Q: What does PBEsol on HSE06 geometries give for Mn on Ga's site next to interstitial Li in wurtzite GaN (space group P63mc) (charge 0, spin 5/2, about Cs symmetry, nucleus: Ga with 4 N at 1.91 to 1.97 Å, 3.04 Å from the atom with the most spin) (remark: the isotropic part lacks core polarization)?
A: The isotropic hyperfine parameter a(⁶⁹Ga) is 10.8 MHz and the dipolar hyperfine coupling T(⁶⁹Ga) (A∥ = A_iso + 2T) is 0.78 MHz.

Q: What does hybrid DFT (HSE06) give for the Ga_C defect in C (space group Fd-3m) (charge +1, spin 1, about C3v symmetry, nucleus: Ga with 4 C at 1.76 to 1.82 Å, part of the defect, 1.82 Å from the atom with the most spin) (remark: probably depends on the cell's size; the isotropic part lacks core polarization)?
A: The isotropic hyperfine parameter a(⁶⁹Ga) is -151 MHz and the dipolar hyperfine coupling T(⁶⁹Ga) (A∥ = A_iso + 2T) is -35.8 MHz.